BaPdP (I4₁md, #109), (100) facet, slab thickness = 6.6 Å / DFT-PBEsol / computed band gap 0.00 eV
NaLi₂Sb (Fm3̄m, #225), (110) facet, slab thickness = 16.7 Å / DFT-r2SCAN / computed band gap 1.26 eV
Ni₄S, (001)-oriented film, approx. thickness 10 Å, Pd instead of the outermost Ni / DFT-r2SCAN / computed band gap 0.00 eV
Na₂TiO₃, (001)-oriented film, approx. thickness 8 Å, K instead of the outermost Na / DFT-HSE06 / computed band gap 4.36 eV
Cs₂Ga₂As₂O (C2/m, #12), (110) facet, slab thickness = 7.6 Å / HISS+SOC / computed band gap 2.16 eV
ordered In₀.₅Ga₀.₅N, (100)-oriented film, thickness ≈ 8 Å, indexed as {11-20} in the underlying hexagonal cell / DFT-HSE06 / computed band gap 1.72 eV
Nb₂S (P4/nmm, #129), (100) facet, slab thickness = 6.7 Å / DFT-r2SCAN / computed band gap 0.00 eV
Sc₆PAs₅ (C2/m, #12), (010) facet, slab thickness = 17.1 Å / HISS / computed band gap 0.00 eV